Simulation summary

Formula; Symmetry; Method; Equilibrium volume at room temperature (r2SCAN + phonons) [Å^3/atom]
tetragonal LaCo4B4; P4_2/n, #86; r2SCAN, at 300 K with vibrations; 10.63
rhombohedral CaAl2Sb2O7; R32, #155; r2SCAN, at 300 K with vibrations; 15.33
tetragonal La2MgNi2; P4/mbm, #127; r2SCAN, at 300 K with vibrations; 23.00
monoclinic KBa2LuSi2O8; C2/c, #15; r2SCAN, at 300 K with vibrations; 15.37